Relaxed structures from a DFT study of Al on Ge's site next to F on O's site in GeO2 (P3121)

They can include metastable forms, forms that only their symmetry keeps from distorting, and reference structures, such as a clean host or a free molecule. Many lattices were held, and may come from another functional. Learned potentials proposed many of the starting structures, and made any amorphous part.

A supercell with the defect (1 Al, 1 F, 41 Ge and 83 O atoms, charge +1, net moment 1 μB), relaxed in HSE06:
126
Lattice="-2.4936 4.3191 -11.3491 12.4682 -4.3191 0 -9.9746 -8.6383 0" pbc="T T T"
Ge -3.603 -6.272 -11.324
Ge 1.367 -6.274 -11.345
Ge -3.596 2.378 -11.33
O 3.211 -0.43 -10.854
O -9.23 -4.739 -10.841
O -4.209 -4.721 -10.817
O 0.793 -4.712 -10.85
O -6.736 -0.409 -10.839
O -1.741 -0.413 -10.832
O 8.243 -0.403 -10.824
O 1.228 -7.335 -9.971
O -6.236 -3.005 -9.975
O -1.264 -3.023 -9.999
O 3.721 -3.015 -9.989
O -3.754 1.303 -9.97
O 1.228 1.309 -9.962
O -3.734 -7.307 -9.921
Ge -10.219 -4.325 -9.464
Ge -5.198 -4.291 -9.458
Ge -0.224 -4.317 -9.49
Ge 4.745 -4.316 -9.461
Ge -2.732 -0.005 -9.46
Ge 2.215 -0.035 -9.485
Ge 7.264 0.004 -9.442
O -1.216 -5.659 -9.021
O -6.212 -5.618 -8.948
O 3.713 -5.616 -8.95
O -3.764 -1.31 -8.94
O 1.205 -1.327 -8.937
O 6.227 -1.297 -8.941
O -1.265 3.008 -8.943
O -1.751 -8.208 -8.054
O -9.211 -3.915 -8.099
O 0.734 -3.922 -8.086
O 5.736 -3.904 -8.087
O -1.747 0.403 -8.082
O 3.227 0.394 -8.11
O -4.25 -3.914 -8.042
Ge -6.259 -6.679 -7.599
Ge -1.111 -6.652 -7.594
Ge 3.845 -6.684 -7.582
Ge -3.603 -2.363 -7.567
Ge 1.36 -2.392 -7.561
Ge 6.358 -2.365 -7.57
Ge -1.139 1.947 -7.569
O -6.969 -2.582 -7.073
O 3.007 -2.617 -7.059
O 0.511 -6.921 -7.035
O -1.968 -2.598 -7.05
O 7.993 -2.604 -7.039
O 0.508 1.713 -7.044
O -4.572 -6.916 -6.908
O -2.053 -5.914 -6.345
O 0.515 -10.354 -6.192
O -7.003 -6.038 -6.179
O 3.013 -6.042 -6.193
O -4.458 -1.77 -6.163
O 0.525 -1.728 -6.183
O 5.492 -1.693 -6.212
Ge 1.37 -6.263 -5.672
Ge 6.342 -6.23 -5.715
Ge -1.118 -1.95 -5.67
Ge 3.857 -1.957 -5.687
Ge 8.845 -1.937 -5.672
Ge -8.66 -6.279 -5.645
Al -3.505 -6.274 -5.577
O 0.756 -4.722 -5.154
O -1.734 -0.41 -5.158
O 3.225 -0.416 -5.183
O -1.751 -9.046 -5.139
O 3.229 -9.049 -5.142
O 5.755 -4.709 -5.147
F -4.283 -4.787 -5.001
O -6.313 -3.03 -4.365
O -3.764 -7.363 -4.308
O -8.75 -7.345 -4.277
O 1.222 -7.32 -4.293
O -1.29 -3.033 -4.312
O 3.729 -3.006 -4.302
O 8.712 -3.007 -4.301
Ge -2.756 -8.662 -3.763
Ge 2.233 -8.628 -3.77
Ge -0.248 -4.323 -3.788
Ge 4.75 -4.306 -3.773
Ge 9.743 -4.302 -3.791
Ge 2.246 -0.028 -3.794
Ge -5.384 -4.22 -3.586
O 1.223 -9.942 -3.257
O -1.284 -5.636 -3.297
O 3.733 -5.623 -3.276
O 8.714 -5.609 -3.268
O 1.227 -1.328 -3.268
O -6.265 -5.636 -3.231
O 6.221 -1.345 -3.248
O -6.71 -8.261 -2.434
O -1.759 -8.232 -2.396
O 3.254 -8.224 -2.417
O -4.21 -3.861 -2.4
O 0.722 -3.917 -2.399
O 5.742 -3.928 -2.393
O 10.727 -3.91 -2.408
Ge 1.371 -11.01 -1.886
Ge -6.111 -6.745 -1.862
Ge -1.129 -6.69 -1.908
Ge 3.859 -6.682 -1.899
Ge 1.365 -2.386 -1.888
Ge 6.363 -2.392 -1.864
Ge -3.585 -2.303 -1.868
O 3.014 -11.242 -1.373
O -4.457 -6.918 -1.379
O 0.518 -6.906 -1.398
O 5.519 -6.938 -1.409
O -1.96 -2.586 -1.361
O 3.007 -2.63 -1.374
O 7.998 -2.626 -1.328
O -4.476 -10.369 -0.502
O 0.523 -10.357 -0.513
O -6.957 -6.067 -0.51
O -1.972 -6.021 -0.533
O 3.016 -6.032 -0.522
O 7.993 -6.009 -0.511
O 0.533 -1.715 -0.511
Ge -3.607 -6.26 -0.003
Ge 1.367 -6.268 -0.015
Ge 6.35 -6.279 -0.015
Ge 3.851 -1.962 -0.004
